| crystal | symmetry | theory | shear modulus of elasticity [GPa] | E-modulus [GPa] | Poisson's ratio ν | volumetric mass density [g/cm³] | hydrostatic bulk modulus [GPa] | universal anisotropic index |
|---|---|---|---|---|---|---|---|---|
| tetragonal AlCrMoO$_{6}$ | P4$_{2}$nm | r²SCAN+U | 121 | 309 | 0.27 | 5.02 | 227 | 1.4 |
| orthorhombic V$_{2}$Ru$_{5}$Si | Pbam | r2SCAN meta-GGA | 147 | 378 | 0.28 | 10 | 289 | 0.18 |
| monoclinic Sc$_{3}$Rh$_{2}$Ga$_{4}$ | C2/m | r2SCAN meta-GGA | 50.5 | 132 | 0.31 | 6.74 | 110 | 0.64 |
| tetragonal YPd$_{5}$Ag$_{2}$ | I4/mmm | r2SCAN meta-GGA | 46.0 | 124 | 0.35 | 10.4 | 136 | 1.4 |
| C16H4N4Cl4 | P-1 | r²SCAN+rVV10 | 7.9 | 20.1 | 0.28 | 1.90 | 12.5 | 11 |
| monoclinic Zn$_{3}$GeTe$_{2}$F$_{6}$ | C2 | r2SCAN meta-GGA | 21.6 | 55.7 | 0.29 | 5.19 | 40.6 | 0.90 |
| La2PdAu | P21/m | r2SCAN meta-GGA | 12.1 | 34.3 | 0.42 | 9.03 | 69.3 | 1.8 |
| monoclinic Mg$_{5}$Ga$_{5}$Al$_{2}$ | C2/m | r2SCAN meta-GGA | 20.2 | 54.0 | 0.34 | 3.85 | 55.0 | 0.36 |
| triclinic C$_{6}$H$_{22}$Cl$_{4}$N$_{2}$Sn | P$\bar{1}$ | r²SCAN+rVV10 | 7.0 | 18.0 | 0.29 | 1.77 | 14.0 | 0.74 |
| Ca2PO3N | Pnma | r2SCAN meta-GGA | 48.8 | 126 | 0.29 | 3.33 | 100 | 0.61 |
| monoclinic Rb$_{3}$TlO$_{3}$ | P2$_{1}$/c | r2SCAN meta-GGA | 10.2 | 27.8 | 0.36 | 5.27 | 33.2 | 1.3 |
| orthorhombic TaNbB | Cmcm | r2SCAN meta-GGA | 143 | 357 | 0.25 | 11.5 | 238 | 0.04 |